DFT results

RuP$_3$ in P$\bar{1}$, triclinic by r2SCAN => nearest neighbours (P–P) 2.18 Å, nearest neighbours (Ru–P) 2.29 Å
Ba3YRu2O9 in P63/mmc by r2SCAN => nearest neighbours (Ru–O) 1.93 Å, nearest neighbours (Y–O) 2.21 Å, nearest neighbours (Ba–O) 2.85 Å
Mn$_2$Se$_3$S in Pm, monoclinic by r2SCAN+rVV10 => nearest neighbours (Mn–S) 2.35 Å, nearest neighbours (Mn–Se) 2.47 Å
V$_2$Se$_9$ in C2/c, monoclinic by r2SCAN+rVV10 => nearest neighbours (Se–Se) 2.29 Å, nearest neighbours (V–Se) 2.53 Å
Ti$_3$CN$_2$ in Immm, orthorhombic by r2SCAN => nearest neighbours (Ti–C) 2.12 Å, nearest neighbours (Ti–N) 2.13 Å
NiMnSc$_2$O$_6$ in P2$_1$/c, monoclinic by r2SCAN+U => nearest neighbours (Mn–O) 1.88 Å, nearest neighbours (Ni–O) 2.01 Å, nearest neighbours (Sc–O) 2.07 Å
Ca$_2$NiNbO$_6$ in P2$_1$/m, monoclinic by r2SCAN => nearest neighbours (Ni–O) 1.95 Å, nearest neighbours (Nb–O) 1.96 Å, nearest neighbours (Ca–O) 2.30 Å
CoNbO$_4$ in C2/m, monoclinic by r2SCAN => nearest neighbours (Nb–O) 1.78 Å, nearest neighbours (Co–O) 1.85 Å
Cr3Si-type Zr$_3$Hg by r2SCAN => nearest neighbours (Zr–Zr) 2.79 Å, nearest neighbours (Zr–Hg) 3.12 Å
ScHf$_4$N$_5$ in R$\bar{3}$m, rhombohedral by r2SCAN => nearest neighbours (Hf–N) 2.24 Å, nearest neighbours (Sc–N) 2.27 Å
Bi$_2$Ge$_3$Te$_6$ in R3m, rhombohedral by r2SCAN+rVV10 => nearest neighbours (Ge–Te) 2.81 Å, nearest neighbours (Bi–Te) 3.04 Å
CaZn2P2 in P-3m1 by r2SCAN => nearest neighbours (Zn–P) 2.42 Å, nearest neighbours (Ca–P) 2.93 Å
Ta$_2$NbC$_3$ in Immm, orthorhombic by r2SCAN => nearest neighbours (Ta–C) 2.22 Å, nearest neighbours (Nb–C) 2.23 Å
larnite (Ca$_2$SiO$_4$) by r2SCAN => nearest neighbours (Si–O) 1.61 Å, nearest neighbours (Ca–O) 2.23 Å
Sc$_5$SiSe$_4$ in I4/m, tetragonal by r2SCAN => nearest neighbours (Sc–Si) 2.60 Å, nearest neighbours (Sc–Se) 2.73 Å
Ti$_2$Se$_2$S in R$\bar{3}$m, rhombohedral by r2SCAN+rVV10 => nearest neighbours (Ti–S) 2.46 Å, nearest neighbours (Ti–Se) 2.55 Å
SnGeO$_4$ in I4$_1$md, tetragonal by r2SCAN => nearest neighbours (Ge–O) 1.87 Å, nearest neighbours (Sn–O) 2.02 Å
SrTa4O11 in P6322 by r2SCAN => nearest neighbours (Ta–O) 1.96 Å, nearest neighbours (Sr–O) 2.52 Å
Hf$_5$TaC$_6$ in C2/m, monoclinic by r2SCAN => nearest neighbours (Ta–C) 2.27 Å, nearest neighbours (Hf–C) 2.30 Å
Gd2CuO4 in Cmce by r2SCAN => nearest neighbours (Cu–O) 1.95 Å, nearest neighbours (Gd–O) 2.25 Å
Ba$_2$CuAg in R3m, rhombohedral by r2SCAN+rVV10 => nearest neighbours (Cu–Ag) 2.66 Å, nearest neighbours (Ba–Ag) 3.38 Å, nearest neighbours (Ba–Cu) 3.38 Å
Ba$_2$CuAu in R3m, rhombohedral by r2SCAN+rVV10 => nearest neighbours (Cu–Au) 2.65 Å, nearest neighbours (Ba–Au) 3.35 Å, nearest neighbours (Ba–Cu) 3.35 Å
Sb2S3 in C2/m by r2SCAN+rVV10 => nearest neighbours (Sb–S) 2.45 Å
RhIn$_3$ in P4$_2$/mnm, tetragonal by r2SCAN => nearest neighbours (Rh–In) 2.65 Å
Ca2NiPtO6 in C2/m by r2SCAN => nearest neighbours (Ni–O) 1.90 Å, nearest neighbours (Pt–O) 2.01 Å, nearest neighbours (Ca–O) 2.25 Å
LaZnPO in P4/nmm, tetragonal by r2SCAN => nearest neighbours (La–O) 2.37 Å, nearest neighbours (Zn–P) 2.48 Å
V7O13 in P-1 by r2SCAN+U => nearest neighbours (V–O) 1.70 Å
BiWO$_2$ in R$\bar{3}$m, rhombohedral by r2SCAN+U => nearest neighbours (W–O) 2.16 Å, nearest neighbours (Bi–O) 2.39 Å
Sr$_3$WO$_6$ in P2$_1$/c, monoclinic by r2SCAN => nearest neighbours (W–O) 1.92 Å, nearest neighbours (Sr–O) 2.42 Å
ZnGa$_2$SiAs$_4$ in I$\bar{4}$2m, tetragonal by r2SCAN => nearest neighbours (Si–As) 2.37 Å, nearest neighbours (Ga–As) 2.45 Å, nearest neighbours (Zn–As) 2.45 Å
NiPtF$_6$ in R$\bar{3}$, rhombohedral by r2SCAN+U => nearest neighbours (Pt–F) 1.95 Å, nearest neighbours (Ni–F) 2.00 Å
RhTeAt in C2/m by r2SCAN+rVV10 => nearest neighbours (Rh–Te) 2.59 Å, nearest neighbours (Rh–At) 2.86 Å